1. CH3 adsorbed on Si-terminated MnP-type RhSi(011) (axes b < a < c): r²SCAN+rVV10//rev-vdW-DF2 (remark: the same calculation in rev-vdW-DF2 missed its lab check on binding energies) Gibbs adsorption energy within the harmonic approximation at 200 °C and 10 Pa -1.37 eV, Gibbs adsorption energy within the harmonic approximation at 300 °C and 10 Pa -1.14 eV, Gibbs adsorption energy within the harmonic approximation at 400 °C and 10 Pa -0.91 eV
2. CH3CH2CH2CH3 adsorbed on Ni/Si-terminated NiSi(010) (axes b < a < c): r²SCAN+rVV10//rev-vdW-DF2 (remark: the same calculation in rev-vdW-DF2 missed its lab check on binding energies) Gibbs adsorption energy within the harmonic approximation at 200 °C and 10 Pa 0.67 eV, Gibbs adsorption energy within the harmonic approximation at 300 °C and 10 Pa 0.89 eV, Gibbs adsorption energy within the harmonic approximation at 400 °C and 10 Pa 1.11 eV
3. c-C5H6/IrAl(110) (Al/Ir-terminated): r²SCAN+rVV10//rev-vdW-DF2 (remark: the same calculation in rev-vdW-DF2 missed its lab check on binding energies) Gibbs adsorption energy within the harmonic approximation at 200 °C and 10 Pa -1.02 eV, Gibbs adsorption energy within the harmonic approximation at 300 °C and 10 Pa -0.73 eV, Gibbs adsorption energy within the harmonic approximation at 400 °C and 10 Pa -0.44 eV
4. SiH2Br2 adsorbed on the Mo(111) surface: r²SCAN+rVV10//rev-vdW-DF2 (remark: the same calculation in rev-vdW-DF2 missed its lab check on binding energies; some starts fell apart, so it may be short-lived) Gibbs adsorption energy within the harmonic approximation at 200 °C and 10 Pa 0.19 eV, Gibbs adsorption energy within the harmonic approximation at 300 °C and 10 Pa 0.43 eV, Gibbs adsorption energy within the harmonic approximation at 400 °C and 10 Pa 0.67 eV
5. AlCp adsorbed on Al-terminated RuAl(100): rev-vdW-DF2 (remark: this method missed its lab check on binding energies) Gibbs adsorption energy within the harmonic approximation at 200 °C and 10 Pa 0.28 eV, Gibbs adsorption energy within the harmonic approximation at 300 °C and 10 Pa 0.51 eV, Gibbs adsorption energy within the harmonic approximation at 400 °C and 10 Pa 0.73 eV
6. SiH3Br adsorbed on Si-terminated hexagonal MoSi2(10-11): r²SCAN+rVV10//rev-vdW-DF2 (remark: the same calculation in rev-vdW-DF2 missed its lab check on binding energies) Gibbs adsorption energy within the harmonic approximation at 200 °C and 10 Pa 0.73 eV, Gibbs adsorption energy within the harmonic approximation at 300 °C and 10 Pa 0.95 eV, Gibbs adsorption energy within the harmonic approximation at 400 °C and 10 Pa 1.16 eV
7. BH2OC(CH3)(CHC(CH3)(O)) adsorbed on Ru(0001): r²SCAN+rVV10//rev-vdW-DF2 (remark: the same calculation in rev-vdW-DF2 missed its lab check on binding energies) Gibbs adsorption energy within the harmonic approximation at 200 °C and 10 Pa -1.89 eV, Gibbs adsorption energy within the harmonic approximation at 300 °C and 10 Pa -1.58 eV, Gibbs adsorption energy within the harmonic approximation at 400 °C and 10 Pa -1.26 eV
8. AlH3(N(CH3)3) on the Al/Co-terminated CoAl(110) surface: optB88-vdW//rev-vdW-DF2 (remark: the same calculation in rev-vdW-DF2 missed its lab check on binding energies) Gibbs adsorption energy within the harmonic approximation at 200 °C and 10 Pa -1.99 eV, Gibbs adsorption energy within the harmonic approximation at 300 °C and 10 Pa -1.73 eV, Gibbs adsorption energy within the harmonic approximation at 400 °C and 10 Pa -1.47 eV
9. SiCl3CH3 adsorbed on the Ir(111) surface: r²SCAN+rVV10//rev-vdW-DF2 (remark: the same calculation in rev-vdW-DF2 missed its lab check on binding energies) Gibbs adsorption energy within the harmonic approximation at 200 °C and 10 Pa 0.50 eV, Gibbs adsorption energy within the harmonic approximation at 300 °C and 10 Pa 0.73 eV, Gibbs adsorption energy within the harmonic approximation at 400 °C and 10 Pa 0.97 eV
10. adsorbed C6H6 on Si-terminated Mo3Si(110): optB88-vdW//rev-vdW-DF2 (remark: the same calculation in rev-vdW-DF2 missed its lab check on binding energies) Gibbs adsorption energy within the harmonic approximation at 200 °C and 10 Pa 0.49 eV, Gibbs adsorption energy within the harmonic approximation at 300 °C and 10 Pa 0.71 eV, Gibbs adsorption energy within the harmonic approximation at 400 °C and 10 Pa 0.92 eV
11. adsorbed Ni(CO)4 on Si-terminated NiSi2(111): rev-vdW-DF2 (remark: this method missed its lab check on binding energies) Gibbs adsorption energy within the harmonic approximation at 200 °C and 10 Pa 0.84 eV, Gibbs adsorption energy within the harmonic approximation at 300 °C and 10 Pa 1.07 eV, Gibbs adsorption energy within the harmonic approximation at 400 °C and 10 Pa 1.31 eV
12. atomic Zn adsorbed on Ni(111): optB88-vdW//rev-vdW-DF2 (remark: the same calculation in rev-vdW-DF2 missed its lab check on binding energies) Gibbs adsorption energy within the harmonic approximation at 200 °C and 10 Pa -0.53 eV, Gibbs adsorption energy within the harmonic approximation at 300 °C and 10 Pa -0.33 eV, Gibbs adsorption energy within the harmonic approximation at 400 °C and 10 Pa -0.14 eV
13. Al(CH3)2Cl adsorbed on Rh(211): r²SCAN+rVV10//rev-vdW-DF2 (remark: the same calculation in rev-vdW-DF2 missed its lab check on binding energies; some starts fell apart, so it may be short-lived; the slab's lower magnetic state isn't used) Gibbs adsorption energy within the harmonic approximation at 200 °C and 10 Pa -1.57 eV, Gibbs adsorption energy within the harmonic approximation at 300 °C and 10 Pa -1.30 eV, Gibbs adsorption energy within the harmonic approximation at 400 °C and 10 Pa -1.04 eV
14. SiH3N(C(CH3)(NCH3))(CH3) adsorbate on Si-terminated CoSi2(111): optB88-vdW//rev-vdW-DF2 (remark: the same calculation in rev-vdW-DF2 missed its lab check on binding energies) Gibbs adsorption energy within the harmonic approximation at 200 °C and 10 Pa 0.35 eV, Gibbs adsorption energy within the harmonic approximation at 300 °C and 10 Pa 0.66 eV, Gibbs adsorption energy within the harmonic approximation at 400 °C and 10 Pa 0.96 eV
15. H2O adsorbed on the Co(0001) surface: optB88-vdW//rev-vdW-DF2 (remark: the same calculation in rev-vdW-DF2 missed its lab check on binding energies) Gibbs adsorption energy within the harmonic approximation at 200 °C and 10 Pa 0.60 eV, Gibbs adsorption energy within the harmonic approximation at 300 °C and 10 Pa 0.80 eV, Gibbs adsorption energy within the harmonic approximation at 400 °C and 10 Pa 1.01 eV
16. CH3I/ε-TaN(10-11) (N-terminated surface): rev-vdW-DF2 (remark: this method missed its lab check on binding energies) Gibbs adsorption energy within the harmonic approximation at 200 °C and 10 Pa -0.36 eV, Gibbs adsorption energy within the harmonic approximation at 300 °C and 10 Pa -0.14 eV, Gibbs adsorption energy within the harmonic approximation at 400 °C and 10 Pa 0.08 eV
17. adsorbed AlHI2 on Al-terminated Al3Ti(110): RPBE//rev-vdW-DF2 (remark: the same calculation in rev-vdW-DF2 missed its lab check on binding energies) Gibbs adsorption energy within the harmonic approximation at 200 °C and 10 Pa -0.15 eV, Gibbs adsorption energy within the harmonic approximation at 300 °C and 10 Pa 0.13 eV, Gibbs adsorption energy within the harmonic approximation at 400 °C and 10 Pa 0.40 eV
18. Al(C2H5)2Cp adsorbed on Al/Ni-terminated NiAl(110): optB88-vdW//rev-vdW-DF2 (remark: the same calculation in rev-vdW-DF2 missed its lab check on binding energies; some starts fell apart, so it may be short-lived) Gibbs adsorption energy within the harmonic approximation at 200 °C and 10 Pa 0.26 eV, Gibbs adsorption energy within the harmonic approximation at 300 °C and 10 Pa 0.57 eV, Gibbs adsorption energy within the harmonic approximation at 400 °C and 10 Pa 0.88 eV
19. CH3Cl on the Ru/Si-terminated CsCl-type RuSi(110) surface: r²SCAN+rVV10//rev-vdW-DF2 (remark: the same calculation in rev-vdW-DF2 missed its lab check on binding energies) Gibbs adsorption energy within the harmonic approximation at 200 °C and 10 Pa 0.52 eV, Gibbs adsorption energy within the harmonic approximation at 300 °C and 10 Pa 0.74 eV, Gibbs adsorption energy within the harmonic approximation at 400 °C and 10 Pa 0.95 eV
20. Si-terminated PtSi(011) slab (axes b < a < c) carrying adsorbed SiH3N(CH3)2: optB88-vdW//rev-vdW-DF2 (remark: the same calculation in rev-vdW-DF2 missed its lab check on binding energies) Gibbs adsorption energy within the harmonic approximation at 200 °C and 10 Pa -0.01 eV, Gibbs adsorption energy within the harmonic approximation at 300 °C and 10 Pa 0.27 eV, Gibbs adsorption energy within the harmonic approximation at 400 °C and 10 Pa 0.54 eV
21. adsorbed cyclo-C(CH3)CH2CH2CH2CH on the (111) surface of platinum: rev-vdW-DF2 (remark: this method missed its lab check on binding energies) Gibbs adsorption energy within the harmonic approximation at 200 °C and 10 Pa -0.19 eV, Gibbs adsorption energy within the harmonic approximation at 300 °C and 10 Pa 0.11 eV, Gibbs adsorption energy within the harmonic approximation at 400 °C and 10 Pa 0.39 eV
22. C2H6 adsorbate on Ni-terminated δ-Ni2Si(100) (lattice axes b < a < c): r²SCAN+rVV10//rev-vdW-DF2 (remark: the same calculation in rev-vdW-DF2 missed its lab check on binding energies) Gibbs adsorption energy within the harmonic approximation at 200 °C and 10 Pa 0.54 eV, Gibbs adsorption energy within the harmonic approximation at 300 °C and 10 Pa 0.75 eV, Gibbs adsorption energy within the harmonic approximation at 400 °C and 10 Pa 0.95 eV
23. SiF3CH3/C49-TiSi2(021) (Si-terminated, a < c < b): optB88-vdW//rev-vdW-DF2 (remark: the same calculation in rev-vdW-DF2 missed its lab check on binding energies) Gibbs adsorption energy within the harmonic approximation at 200 °C and 10 Pa 0.77 eV, Gibbs adsorption energy within the harmonic approximation at 300 °C and 10 Pa 0.99 eV, Gibbs adsorption energy within the harmonic approximation at 400 °C and 10 Pa 1.21 eV
24. Al(C2H5)2Cl adsorbate on γ-phase TiAl(110) with Al termination: optB88-vdW//rev-vdW-DF2 (remark: the same calculation in rev-vdW-DF2 missed its lab check on binding energies; some starts fell apart, so it may be short-lived) Gibbs adsorption energy within the harmonic approximation at 200 °C and 10 Pa -0.08 eV, Gibbs adsorption energy within the harmonic approximation at 300 °C and 10 Pa 0.21 eV, Gibbs adsorption energy within the harmonic approximation at 400 °C and 10 Pa 0.50 eV
25. adsorbed CH3I on Si-terminated NbSi2(10-12): optB88-vdW//rev-vdW-DF2 (remark: the same calculation in rev-vdW-DF2 missed its lab check on binding energies) Gibbs adsorption energy within the harmonic approximation at 200 °C and 10 Pa 0.44 eV, Gibbs adsorption energy within the harmonic approximation at 300 °C and 10 Pa 0.66 eV, Gibbs adsorption energy within the harmonic approximation at 400 °C and 10 Pa 0.88 eV
26. AlCl adsorbed on the Al/Rh-terminated RhAl(110) surface: optB88-vdW//rev-vdW-DF2 (remark: the same calculation in rev-vdW-DF2 missed its lab check on binding energies) Gibbs adsorption energy within the harmonic approximation at 200 °C and 10 Pa -1.78 eV, Gibbs adsorption energy within the harmonic approximation at 300 °C and 10 Pa -1.54 eV, Gibbs adsorption energy within the harmonic approximation at 400 °C and 10 Pa -1.31 eV
27. AlCp adsorbed on Al-terminated Al3Ta(110): rev-vdW-DF2 (remark: this method missed its lab check on binding energies) Gibbs adsorption energy within the harmonic approximation at 200 °C and 10 Pa -0.19 eV, Gibbs adsorption energy within the harmonic approximation at 300 °C and 10 Pa 0.05 eV, Gibbs adsorption energy within the harmonic approximation at 400 °C and 10 Pa 0.30 eV
28. WOCl adsorbed on W(110): RPBE//rev-vdW-DF2 (remark: the same calculation in rev-vdW-DF2 missed its lab check on binding energies) Gibbs adsorption energy within the harmonic approximation at 200 °C and 10 Pa -3.83 eV, Gibbs adsorption energy within the harmonic approximation at 300 °C and 10 Pa -3.53 eV, Gibbs adsorption energy within the harmonic approximation at 400 °C and 10 Pa -3.23 eV